Simulation summary

- amorphous SiO2 surface with an OH density of 4.1 nm⁻², etch step (*O)3SiF + HF(g) → (*O)2SiF2 + *OH (HF breaking the Si-O back bond), initial bond lengths at one Si site: Si–F 1.59 Å, Si–O 1.60, 1.63, 1.63 Å, cell area 1.45 nm²: HSE06-D3(BJ)//r2SCAN+rVV10 (remark: r2SCAN+rVV10 missed its lab check on barriers; one patch of a glass that a learned potential made; one site of one small amorphous model; the reference surface relaxed to a lower form; the surface is metastable, as it has a lower form) activation barrier (from the adsorbed state) 1.29 eV, transition-state energy (relative to the separated reactants) 0.73 eV, reverse barrier 1.73 eV
- Si(OEt)4 adsorbed on bare C54-TiSi2(001), molecular adsorption, coverage 0.64 nm⁻²: r2SCAN+rVV10 (remark: not checked against measurements; the thin slab distorts; the surface is metastable, as it has a lower form) adsorption energy (negative if bound) -1.95 eV
- Pca2₁ HfO2 with 9.38% Ba on cation sites, compensated by vacancies on 4.69% of O sites, fully relaxed (zero stress), one Hf29Ba3O61 SQS realization, single ferroelectric domain, Voigt axes 1 ∥ long lattice vector and 3 ∥ P counted from fluorite: r2SCAN+rVV10 (remark: not checked against measurements; a more distorted form of the stress-free polar phase is lower) piezoelectric constant e33 -1.69 C/m², piezoelectric constant e31 -1.63 C/m², piezoelectric constant e32 -1.79 C/m², piezoelectric constant e15 -0.22 C/m², piezoelectric constant e24 0.34 C/m²
- wurtzite CdS [P63mc], interstitial Cu, in the growth that favours it most, with chemical potentials relative to the elements of 0 eV for Cu: r2SCAN+rVV10 with HSE06 band edges (remark: a lower state may be missing; not checked against measurements) formation energy with Fermi level at valence band top (charge +1) -0.46 eV, formation energy with Fermi level in mid gap 0.66 eV
- gaseous FeF2(CO), name: carbonyldifluoroiron: ωB97M-V//ωB97X-D3(BJ) Fe 3d share of the orbital emptied by vertical ionization 95 %, root-mean-square radius of the orbital emptied by vertical ionization 0.9 Å
- a 2-atom W cluster on W(110), lowest flat-lying form: r2SCAN+rVV10 shortest W-W distance within the cluster 2.51 Å, shortest distance to a surface W atom 2.45 Å, net Bader charge on the cluster -0.33 e, net Hirshfeld spin moment on the cluster 0.0 μB, adhesion energy against the free cluster frozen in this shape (positive if bound) 11.14 eV
- gaseous FeI2(CO), name: carbonyldiiodoiron: ωB97M-V//ωB97X-D3(BJ) (remark: not checked against measurements; probably a little low, as the bonds to iodine come out too short) vertical electron affinity 2.22 eV, anion vertical detachment energy 3.29 eV
- low-density amorphous InGaZnO4 (5.24 g/cm³), In atom (neighbours O at 2.06, 2.11, 2.11, 2.17 and 2.36 Å; nearest metal Zn at 3.01 Å), defect-free quenched configuration #3: HSE06 ΔSCF on r2SCAN geometries (remark: not checked against measurements; a learned potential made the glass) core-level In 3d binding-energy shift (relative to its element's mean in the defect-free film) -0.17 eV
- gas-phase DEA reaction CF2Cl2 + e⁻ → CFCl2 + F⁻: B2GP-PLYP-D3(BJ)//ωB97X-D3(BJ) (remark: not checked against measurements) thermochemical threshold energy at 0 K 1.42 eV
- monoclinic HfO2, In-for-Hf substitution, charge state -1: r2SCAN meta-GGA distance from In to O (the 7th nearest O) 2.37 Å, stretching force constant between In and O (the 7th nearest O) 0.2 eV/Å²
- gas-phase dissociative ionization e⁻ + MoCp2Cl → MoCp2 + Cl⁺ + 2 e⁻: ωB97M-V//ωB97X-D3(BJ) (remark: not checked against measurements) thermochemical threshold energy at 0 K 16.48 eV
- gaseous IrO2Br, name: bromodioxoiridium: ωB97M-V//ωB97X-D3(BJ) ground-state spin multiplicity 1
- hydroxylated cubic bixbyite Y2O3(111) (initial bridging OH density 3.1 nm⁻²) at an adsorbed HF coverage of 4.1 nm⁻², 1.94 nm² supercell: HSE06//r2SCAN+rVV10 shift of the vacuum level from the unmodified surface (against the potential deep in the slab) -0.15 eV
- the gas-phase reaction Ta(SiMe3)Cl4 → TaCl4 + SiMe3: a collision-limit estimate on PBE0-D3(BJ) (remark: not checked against measurements) log10 of an upper bound on the high-pressure rate constant in s⁻¹ (200 °C) -2.2, log10 of an upper bound on the high-pressure rate constant in s⁻¹ (300 °C) 1.5, log10 of an upper bound on the high-pressure rate constant in s⁻¹ (400 °C) 4.1
- β-Ga2O3, Zn-for-Ga substitution, charge 0, spin 1/2, on the Ga site with 4 O at a mean 1.84 Å, about Cs symmetry, nucleus: O with 1 Zn at 2.02 Å and 2 Ga at 2.04 to 2.05 Å, with the most spin: r2SCAN on HSE06 geometries (remark: in a test radical the isotropic part was over 25% off the all-electron value) isotropic ¹⁷O hyperfine coupling a -93.7 MHz, axial ¹⁷O hyperfine coupling b (A∥ = a + 2b) -112 MHz
- surface step N2H4* + Br* → NH2NH* + HBr* on an Mo(110) slab carrying 3.6 preadsorbed Br atoms per nm², supercell area of 1.12 nm²: harmonic transition-state theory on RPBE//rev-vdW-DF2 log10 of the forward rate constant in s⁻¹ (200 °C, per site at unit coverages) -5.8, log10 of the forward rate constant in s⁻¹ (300 °C, per site at unit coverages) -2.4, log10 of the forward rate constant in s⁻¹ (400 °C, per site at unit coverages) 0.1, log10 of the backward rate constant in s⁻¹ (300 °C, per site at unit coverages) 8.0
- wurtzite GaN [P63mc], Cd on Ga's site next to Si on Ga's site, net spin 1 μB at charge +1 and 0 μB at charge 0: r2SCAN meta-GGA (remark: one charge would lose its carrier to a band; depends on the cell's size; this method missed its lab check) transition level above valence band (+1/0) -0.12 eV, transition level below conduction band (+1/0) 2.48 eV
- solid Si8H8O12 (SMILES O1[SiH]2O[SiH]3O[SiH]4O[SiH]1O[SiH]1O[SiH](O2)O[SiH](O3)O[SiH](O4)O1), molecular crystal, space group R-3, 1 formula unit per primitive cell: rev-vdW-DF2 (remark: this method missed its lab check on differences between like compounds; this functional's sublimation energies depend on the pseudopotentials) static sublimation energy (no vibrations) 116.9 kJ/mol, sublimation enthalpy at 298 K 111.5 kJ/mol, energy to separate the crystal into unrelaxed molecules 117.5 kJ/mol, energy change of a free molecule on relaxing from its shape in the crystal -0.6 kJ/mol
- electron-induced fragmentation of gas-phase PdCl into Cl⁺, a neutral palladium atom and 2 outgoing electrons: B2GP-PLYP-D3(BJ)//ωB97X-D3(BJ) (remark: not checked against measurements) thermochemical threshold energy at 0 K 15.65 eV
- 3R-MoS2, Ga-for-Mo substitution: r2SCAN+rVV10 distance from the Ga atom to its nearest neighbour, S (charge -3) 2.42 Å, displacement of the Ga atom from the lattice site (charge -3) 0.02 Å
- clean (010) face of orthorhombic NiSi (Pnma, shortest axis b), O atom (bonded to C, and to Si of the surface; accepting an H bond from O) of intact adsorbed acetylacetone (enol), coverage = 0.89/nm2: RPBE ΔSCF on r2SCAN+rVV10 geometries (remark: not checked against measurements; the thin slab distorts; the surface is metastable, as it has a lower form) core-level O 1s binding-energy shift (relative to O bonded to C in gaseous Hacac, after adding the adsorbate-free surface's work function) -0.28 eV
- gas-phase electron-impact dissociative ionization e + AlH(OH)2 → AlH(OH)⁺ + OH + 2e: r2SCAN-D4//ωB97X-D3(BJ) (remark: not checked against measurements) thermochemical threshold energy at 0 K 12.57 eV
- amorphous phase of In-Ga-Zn-O with 10:1:1 cation stoichiometry, O atom (bonded to 4 In; 3.40 Å from the defect) at an O vacancy (charge 0; the missing O was bonded to 2 In and 1 Ga; nearest metals Ga at 1.8 Å, In at 2.1 Å, In at 2.6 Å, In at 3.1 Å and In at 3.2 Å): HSE06 on r2SCAN geometries (remark: such values missed their lab check; a learned potential made the glass; it may ionize in a larger cell) quadrupole coupling C_Q of ¹⁷O 3.12 MHz
- shorted capacitor of wurtzite Al0.67Sc0.33N (0001) on Pt(111) and under Al(111), 8 cation planes thick, ordered alloy with zigzag chains of the rarer cation, fcc Pt and fcc Al strained to fit the film, abrupt single-domain model, polarized toward the top interface: TASK on r2SCAN+rVV10 geometries (remark: the same calculation in HSE06 missed its lab check) electron barrier (interface that the polarization points away from) 2.21 eV, electron barrier (interface that the polarization points toward) 1.41 eV, hole barrier (interface that the polarization points away from) 1.54 eV, hole barrier (interface that the polarization points toward) 2.34 eV
- C on B's site beside P on N's site in free-standing monolayer h-BN: HSE06 hybrid DFT (remark: such sites, shapes and spins missed their lab check) distance from the C atom to its nearest neighbour, N (charge 0) 1.41 Å, Bader charge of the C atom (charge 0) 0.19 e, distance from the P atom to its nearest neighbour, C (charge 0) 1.79 Å, Bader charge of the P atom (charge 0) 0.19 e, net spin moment (charge -1) 0.0 μB, distance from the C atom to its nearest neighbour, N (charge -1) 1.45 Å
- one Ne atom on free-standing graphene with a divacancy: r2SCAN+rVV10 (remark: r2SCAN+rVV10 missed its lab check on the few such cases measured) energy relative to the free gas (at the transition state for passing through) 5.75 eV, adsorption energy (in its physisorption well, negative if bound) -0.065 eV, barrier to pass through the sheet from its physisorption well 5.81 eV
- isolated W⁰–Pb⁰ atom pair, lowest state found, head-on (180° c.m. scattering), c.m. energies: scalar-relativistic MP2 (remark: not checked against measurements; lacks spin-orbit coupling, which matters here) distance of closest approach (at 30 eV) 1.575 Å, distance of closest approach (at 100 eV) 1.291 Å
- wurtzite AlN co-doped with Li (4.17% of cation sites) and Ti (8.33% of cation sites), zero external stress, single Al42Ti4Li2N48 SQS cell, lowest-lying free (unconstrained) switching path found, 48-f.u. cell: r2SCAN+rVV10 (remark: not checked against measurements) switching barrier 69.6 meV per formula unit
- InP (F-43m) with Ge replacing 3.12% of the P atoms (6.1×10²⁰ cm⁻³), periodic impurity array (q = 0), undoped r2SCAN+rVV10 latt. params., w/o SOC: HSE06 on r2SCAN geometries (remark: not checked against measurements) spectral weight kept by the unfolded band (at the Fermi surface) 69 %, share of the band on Ge (at the Fermi surface) 13 %, share of the band on the replaced atom before doping (at the Fermi surface) 2.3 %
- BaPb3 [R-3m], r2SCAN structure: r2SCAN meta-GGA product ρλ of resistivity and mean free path (constant mean free path, along a) 34.1 ×10⁻¹⁶ Ω m², product ρλ of resistivity and mean free path (constant mean free path, along c) 12.4 ×10⁻¹⁶ Ω m², product ρλ of resistivity and mean free path (constant mean free path, from the conductivity's mean over directions) 21.6 ×10⁻¹⁶ Ω m²
- (0001)-oriented β-Si3N4 with surface concentrations of 6.0 × 10¹⁴ NH2/cm² and 6.0 × 10¹⁴ NH/cm², Ta atom (in C8H24N4Ta; bonded to 4 N, and to N of the surface) of the adsorbed product of the step N-H* + Ta(NMe2)5 → N-Ta(NMe2)4* + HNMe2, coverage = 0.67/nm2: PBEsol ΔSCF on r2SCAN+rVV10 geometries (remark: not checked against measurements; the product may have lower forms; less sure for a transition metal in a compound) core-level Ta 4f7/2 binding-energy shift (relative to Ta bonded to 5 N in gaseous Ta(NMe2)5) -0.84 eV
- BaPtP [P2_13], r2SCAN-optimized geometry: r2SCAN + spin-orbit coupling + Boltzmann transport with a constant relaxation time (remark: the same calculation in r2SCAN missed its lab check on Hall coefficients for a constant mean free path; the mean Hall coefficient's sign depends on the scattering that is assumed) ordinary weak-field Hall coefficient at 295 K (negative if electron-like) -12.6 ×10⁻¹⁰ m³/C